Al1 La1 O8 Ta2 (space group I-4, no. 82); r2SCAN; volume per atom 11.6 Å3/atom